Compound & Symmetry & Case & Theory & Remark & Result \\
\hline
ordered CaSnAs0.5P0.5(110) surface & No. 99 & 5.9 Å thick layer & WC & doubtful & DOS within ~0.2 eV of EF 0.390 states/eV per atom \\
Y4Au3Zn & P4/mmm & (110) surface, 7.5 Å film & r2SCAN meta-GGA & doubtful & DOS within ~0.2 eV of EF 0.804 states/eV per atom \\
SnSi4C(100) surface & No. 44 & 5.4 Å thick layer & DFT (PBEsol) & - & DOS within ~0.2 eV of EF 0.377 states/eV per atom \\
Mg5TiIr6 & - & (001) film, about 13 Å thick ({110} on the underlying cubic axes), with Zn for the outermost Mg & DFT (PBEsol) & - & DOS within ~0.2 eV of EF 0.484 states/eV per atom \\
Mn8Co & No. 139 & - & DFT (PBEsol) & not the ground state; doubtful: the cells may be in different spin or electronic states, so their differences needn't come from the stated change & DOS within ~0.2 eV of EF 1.570 states/eV per atom \\
Pt2CuIn4 & R-3m & - & r2SCAN meta-GGA & - & DOS within ~0.2 eV of EF 0.422 states/eV per atom \\
Mn2VS4(001) surface & No. 12 & 5.2 Å thick layer & DFT (PBEsol) & - & DOS within ~0.2 eV of EF 0.637 states/eV per atom; spin polarization near the Fermi level 22.53 %; maximum spin magnetic moment on a single atom 1.827 Bohr magnetons \\
NbGe & - & (001)-oriented film, film thickness ~10 Å & DFT (PBEsol) & - & DOS within ~0.2 eV of EF 0.516 states/eV per atom \\
Pt3Ni2Al & Cmmm & (010) surface, 17.4 Å film & r2SCAN meta-GGA & - & DOS within ~0.2 eV of EF 0.779 states/eV per atom; spin polarization near the Fermi level -60.33 %; maximum spin magnetic moment on a single atom 1.167 Bohr magnetons \\
Rh3Al4(0001) surface & No. 166 & 6.7 Å thick layer & SCAN+rVV10 & - & DOS within ~0.2 eV of EF 0.484 states/eV per atom \\
Y5ScAl4(110) surface & No. 123 & 7.5 Å thick layer & HSE12 & - & DOS within ~0.2 eV of EF 0.658 states/eV per atom \\
UFe2Si2(100) surface & No. 139 & 3.9 Å thick layer & SOGGA & - & DOS within ~0.2 eV of EF 0.800 states/eV per atom; maximum spin magnetic moment on a single atom 0.001 Bohr magnetons \\
YCu2Si2 & - & (100)-oriented film, ~8 Å thick, outermost Cu replaced by Au & DFT-LDA & - & DOS within ~0.2 eV of EF 0.464 states/eV per atom \\
Nb3Ru(001) surface & No. 63 & 9.0 Å thick layer & DFT-LDA & - & DOS within ~0.2 eV of EF 1.016 states/eV per atom \\
BaZn2Bi2(100) surface & No. 139 & 7.5 Å thick layer & r2SCAN meta-GGA & doubtful & DOS within ~0.2 eV of EF 0.312 states/eV per atom \\
Zr3Pt3ZnAl2 & - & (010)-oriented film, ~12 Å thick ({10-10} of the parent hexagonal lattice), outermost Pt replaced by Ni & HISS+SOC & - & DOS within ~0.2 eV of EF 0.444 states/eV per atom \\